DFT results

[r2SCAN+U shifted to the HSE06 gap] orthorhombic PbMn₂SnO₈ (space group #65): refractive index at long wavelengths = 2.50, electronic permittivity = 6.27, refractive index at 589 nm = 2.74, birefringence at long wavelengths = 0.257, birefringence at 589 nm = 0.301, onset of direct absorption at 1 per μm = 2.55 eV
[r2SCAN shifted to the HSE06 gap + SOC] Fr2RbAt3 (space group P-3m1): refractive index at long wavelengths = 1.83, electronic permittivity = 3.34, refractive index at 589 nm = 1.90, birefringence at long wavelengths = 0.006, birefringence at 589 nm = 0.008, Abbe number = 13